Computed values

Within PBEsol, SnTi2CaO6 (Fm-3m, No. 225) (remark: doubtful) is found to have a hole mass (harmonic mean over directions) of 0.651 m_e. In2PSb (R3m) was studied in PBEsol, where its volume equals 30 Å³ per atom. Li2AsPS6 (Cm) was studied in PBE+SOC, where its calculated band gap equals 1.5 eV. Within r²SCAN+D3(BJ), CuO (P42/mmc) (+3% biaxial strain in the (001) plane) is found to have a density of states within about 0.2 eV of the Fermi level of 0.537 states/eV per atom and a mean Fermi velocity of 3.090 10⁵ m/s. Within PBE, a sheet of TlI is found to have an electron affinity of 2.6 eV. Within PBEsol, C15 ZrMn2 (Fd-3m) is found to have a density of 8.043 g/cm³, a mean distance to the nearest neighbour of 2.589 Å, a lattice constant a of 6.925 Å and a mean distance from the Mn site to its 6 nearest neighbours of 2.448 Å. Within PET-OMAD-S (machine-learned potential), AlZn2Ni3 (P4/mmm, No. 123) (-1.2% uniaxial strain along [110]) is found to have an energy relative to the unstrained cell of 0.487 meV/atom and a uniaxial stress, positive in tension of -1.405 GPa. Within PBE, Pd9PtFeMn (P3m1, No. 156) (remark: doubtful: it includes the strain energy of another functional's geometry) is found to have an energy of formation of -0.1 eV per atom. Ba3BPO7 (P6_3mc, No. 186) was studied in PBE, where its hole mass (harmonic mean over directions) equals 1.861 m_e. Within PBEsol, ilmenite SnCoO3 (on the lattice of MnSnO3) is found to have a net moment of 0.0 μB per atom. SnTiSr2O6 (P4/m, No. 83) was studied in MACE-MPA-0 (machine-learned potential), where its volume equals 13 Å³ per atom. Within PBE+U, V6Na2O13 (C2/m, No. 12) is found to have a lattice constant a of 12.17 Å, a lattice constant b of 3.771 Å, a lattice constant c of 10.91 Å and a β of the conventional cell of 99.30 °. Within PBE, Pb6S5Se (C2/m, No. 12) is found to have a calculated band gap of 0.5 eV. Within WC, LiPSe2 (Cc, No. 9) is found to have a volume of 20 Å³ per atom. Nb2LiRbO6 (R3, No. 146) was studied in LDA (remark: doubtful: this method may have relaxed the cell to another structure than the given one), where its energy of formation equals -2.9 eV per atom. Sn2KRbO3 (R-3m, No. 166) (+0.5% biaxial strain in the (0001) plane) was studied in PBEsol, where its volume equals 22 Å³ per atom.